DFT results

According to r²SCAN+rVV10, AgAs3Sn4 (P-43m) has a D_calc of 5.56 g/cm^3, an E_compound − E_competing phases of 140 meV atom⁻¹, an E_coh per atom of 3.21 eV per atom and a density of states at the Fermi energy of 0.05 per eV per atom.
According to r²SCAN, CoRh2Si2 (P-3m1) has a D_calc of 8.25 g/cm^3, an E_coh per atom of 5.65 eV per atom and a density of states at the Fermi energy of 0.269 per eV per atom.
According to r²SCAN+rVV10, Cu2Nb2SbSi2 (Pmmn) (NM calculation) has a D_calc of 7.42 g/cm^3, an E_coh per atom of 5.17 eV per atom and a density of states at the Fermi energy of 0.297 per eV per atom.
At the r²SCAN+rVV10 level, ScIrS3 (P21/m) shows a D_calc of 6.02 g/cm^3, an E_compound − E_competing phases of 102 meV atom⁻¹, an E_coh per atom of 5.47 eV per atom and a density of states at the Fermi energy of 0.28 per eV per atom.
At the r²SCAN+rVV10 level, Cu2Se3 (P-1) shows a D_calc of 5.56 g/cm^3, an E_compound − E_competing phases of 56 meV atom⁻¹, an E_coh per atom of 3.38 eV per atom and a density of states at the Fermi energy of 0.38 per eV per atom.
According to r²SCAN+U+rVV10, Fe(OH)3·H2O (R3) has a D_calc of 2.49 g/cm^3 and an E_compound − E_competing phases of 66 meV atom⁻¹.
According to r²SCAN+rVV10, CrTeBr (I41md) has a D_calc of 5.44 g/cm^3, an E_compound − E_competing phases of 7 meV atom⁻¹ and an E_coh per atom of 3.31 eV per atom.
At the r²SCAN level, Sr2TaP2 (P-421m) shows a D_calc of 5.53 g/cm^3, an E_compound − E_competing phases of 185 meV atom⁻¹, an E_coh per atom of 4.62 eV per atom and a density of states at the Fermi energy of 0.21 per eV per atom.